Ge(111), with one H on each top Ge atom, etch step (*Ge)GeH2F + H2O(g) → *GeH + GeH2F(OH)(g) (H2O breaking the last Ge-Ge back bond), 1.25 nm² cell | rev-vdW-DF2//r2SCAN+rVV10 (remark: r2SCAN+rVV10 missed its lab check on barriers) | activation barrier (from the adsorbed state): 1.48 eV | transition-state energy (relative to the separated reactants): 1.16 eV | reverse barrier (from the adsorbed products): 1.02 eV | overall barrier (largest rise from any state to a later one, desorption included): 1.48 eV
amorphous SiO2 with a surface OH density of 4.1 nm⁻², reaction O-H* + O-Ti(C5H5)(NMe2)2* → (O)2Ti(C5H5)(NMe2)* + HNMe2 (later ligand exchange; following O-H* + TiCp(NMe2)3 → O-Ti(C5H5)(NMe2)2* + HNMe2; the grafted Ti is bonded to one O of the surface), 1.45 nm² supercell | r2SCAN+rVV10 (remark: this method missed its lab check on barriers; one patch of a glass that a learned potential made) | activation barrier: 0.31 eV | reverse barrier (from the adsorbed products): 0.75 eV | overall barrier (largest rise from any state to a later one, desorption included): 0.49 eV
β-Si3N4(0001) surface with 6.0 NH2 and 6.0 NH groups per nm², etch step (*N)2(*NH)Si(NH2) + HF(g) + HF(g) → (*N)(*NH)SiF(NH2) + *NH + HF(g) (HF breaking the Si-N back bond (to *N), with a second HF as the proton's relay), 1.50 nm² surface cell | RPBE//r2SCAN+rVV10 (remark: r2SCAN+rVV10 missed its lab check on barriers; a higher saddle may lie on the way; the saddle covers only a later part of the step) | activation barrier (from the adsorbed state): 2.15 eV | transition-state energy (relative to the separated reactants): 1.29 eV
Si0.5Ge0.5(100)-(2×1), with one Cl on each dimer atom, etch step (*Ge)2SiCl2 + Cl(g) → (*Ge)SiCl3 + *Ge• (Cl• breaking the Si-Ge back bond, from the Si side; once the site has reacted with 1 Cl2), at a site where one Si atom starts bonded to Cl at 2.03, Cl at 2.09, Ge at 2.37, Ge at 2.43 Å, 1.22 nm² cell | HSE06-D3(BJ)//r2SCAN+rVV10 with a ωB97M-V cluster correction (remark: r2SCAN+rVV10 missed its lab check on barriers; a higher saddle may lie on the way; includes the strain of a crowded layer; one random arrangement of the alloy; semilocal DFT tends to lower or remove radicals' barriers; the path was followed in a higher electronic state; the saddle covers only a later part of the step; the saddle may be that of another motion) | activation barrier (from the adsorbed state): -0.03 eV
otherwise H-covered Si(001)-2×1 with rebonded SB steps, reaction C2H4(g) → C2H4* (addition to dangling bonds; one C atom bonds to each site) at the two atoms of the upper terrace's last dimer (bare Si and bare Si), 4.73 nm² cell | RPBE//r2SCAN+rVV10 (remark: r2SCAN+rVV10 missed its lab check on barriers) | activation barrier (from the adsorbed state): 0.00 eV | transition-state energy (relative to the separated reactants): -0.04 eV | reverse barrier: 1.72 eV